Calculations on Pd on Ga's site in zinc-blende GaAs (space group F-43m) (charge -1, spin 1, about C3v symmetry, nucleus: As with 3 Ga at 2.42 to 2.45 Å and 1 Pd at 2.44 Å, 2.44 Å from the atom with the most spin, mean of 3 alike) with HSE06 (remark: the ground state is unsure; sensitive to the k-mesh; the isotropic part lacks core polarization; in a test radical the isotropic part was over 25% off the all-electron value) yield an isotropic part of the ⁷⁵As hyperfine interaction of 151 MHz and an axial hyperfine interaction parameter b for ⁷⁵As (where A∥ = a + 2b) of 33.3 MHz.